Simulation summary

formula	system	functional	remark	transition-state energy (relative to the separated reactants) [eV]	shift of the transition-state energy by the inhibitor (inhibited less uninhibited surface, each at its best site) [eV]	reaction energy (from the separated reactants to the adsorbed products) [eV]	reaction energy (from the separated reactants to the separated products) [eV]
a-SiO2 with a surface OH coverage of 4.1 per nm²	reaction O-H* + MoOF4 → O-MoOF3* + HF at a full inhibitor layer of bis(dimethylamino)dimethylsilane (bound by SiMe2(NMe2)2 + H* → SiC4H12N* + C2H7N; 2.1 per nm²), less one molecule per cell,, cell footprint 1.45 nm²	HSE06-D3(BJ)//r2SCAN+rVV10	not checked against measurements; one patch of a glass that a learned potential made; the reference layer relaxed to a lower form; the slab has a lower form	0.05	0.56	-0.28	0.15